Crystal, System, Theory, Remark, Result
a-SiO₂ surface at a coverage of 4.1 OH/nm², "band of the antisymmetric Si-O stretch of O bonded to two Si (one mode per cell) at the reacting site after the step O-H* + Si(nPr)(OMe)3 → O-Si(nPr)(OMe)2* + MeOH, 1.5 nm² cell", r2SCAN+rVV10, "one small patch, and a learned potential made the glass; the product may have lower forms", average length of the bonds undergoing the stretching vibration 1.612 angstrom; longitudinal interatomic force constant (Cartesian IFC) of the bond 26.8 eV/Å²; fraction of the band's vibrational character from the assigned motion 71 %
clean Si(001)-(2×1) surface, "band of the antisymmetric B-H stretch of BH2 bonded to two Ge (one mode per cell) at the reacting site after the step BH3(g) → BH2* + H* (at the two atoms of one dimer (bare Ge and bare Ge)), 2.4 nm² cell", rev-vdW-DF2, the product may have lower forms, average length of the bonds undergoing the stretching vibration 1.206 angstrom
(0001)-oriented β-Si₃N₄ with 6.0 NH₂ and 6.0 NH surface species per nm², "band of the N-H stretch of weakly hydrogen-bonded NH bonded to two Si (one mode per cell) at the reacting site before the step N-H* + SiMe3Cl → N-SiMe2Cl* + CH4, 1.5 nm² cell", HSE06-D3(BJ), -, average length of the bonds undergoing the stretching vibration 1.018 angstrom
"NH₂/NH₃-terminated AlN(0001) (3:1 ratio, all surface Al atoms capped)", "band of the less bonded N-H stretch of hydrogen-bonded NH2 bonded to Al (3 modes per cell), 1.0 nm² cell", PBEsol, the slab has an unscreened polarization field, average length of the bonds undergoing the stretching vibration 1.026 angstrom
hydroxylated m-HfO₂(1̄11) (2.3 terminal OH and 2.3 μ-OH per nm²), "band of the O-H stretch of OH bonded to Hf (one mode per cell) at the reacting site before the step O-H* + SiMe3Cl → O-SiMe3* + HCl, 1.3 nm² cell", rev-vdW-DF2, -, average length of the bonds undergoing the stretching vibration 0.972 angstrom
Ru(0001) with no preadsorbed species, "band of the symmetric C-H stretch of CH3 bonded to N (4 modes per cell) at the reacting site after the step Hf(NMe2)4 → Hf(NMe2)3* + NMe2*, 1.0 nm² cell", r2SCAN+rVV10, the product may have lower forms, average length of the bonds undergoing the stretching vibration 1.104 angstrom; longitudinal interatomic force constant (Cartesian IFC) of the bond 26.7 eV/Å²
hydroxylated bixbyite-phase In₂O₃(111) with 3.4 × 10¹⁴ bridging OH per cm², "band of the Hf-O stretch of OH bonded to Hf and In (mixed with the In-O stretch of OH bonded to Hf and In; skeletal bend at In bonded to six O; one mode per cell) at the reacting site after the step O-H* + HfCl4 → O-HfCl3* + HCl, 1.8 nm² cell", PBEsol, the product may have lower forms, average length of the bonds undergoing the stretching vibration 2.116 angstrom
a-Al₂O₃ surface at a coverage of 7.2 OH/nm², "band of the Si-O stretch of O bonded to Al and Si (mixed with the Al-O stretch of O bonded to Al and Si; one mode per cell) at the reacting site after the step O-H* + SiMe3(NMe2) → O-SiMe3* + HNMe2, 1.1 nm² cell", r2SCAN+rVV10, "one small patch, and a learned potential made the glass; the product may have lower forms", average length of the bonds undergoing the stretching vibration 1.620 angstrom; longitudinal interatomic force constant (Cartesian IFC) of the bond 27.9 eV/Å²; fraction of the band's vibrational character from the assigned motion 53 %
"OH/H-terminated Ge(100)-(2×1) (one of each per dimer, all OH on the same side of the dimer row)", "band of the Ge-O stretch of OH bonded to Ge (4 modes per cell), 1.3 nm² cell", PBEsol, -, average length of the bonds undergoing the stretching vibration 1.807 angstrom
"Pt(111), with a quarter layer of O in fcc hollows (2×2)", "band of the symmetric Pt-O stretch of O bonded to three Pt (4 modes per cell), 1.1 nm² cell", rev-vdW-DF2, -, average length of the bonds undergoing the stretching vibration 2.036 angstrom
hydroxylated wurtzite ZnO(0001) slab carrying 5.6 bridging OH groups per square nanometer, "band of the O-H stretch of OH bonded to three Zn (2 modes per cell) at the reacting site before the step O-H* + SiMe3(NMe2) → O-SiMe3* + HNMe2, 1.1 nm² cell", r2SCAN+rVV10, the slab has an unscreened polarization field, average length of the bonds undergoing the stretching vibration 0.961 angstrom; longitudinal interatomic force constant (Cartesian IFC) of the bond 50.1 eV/Å²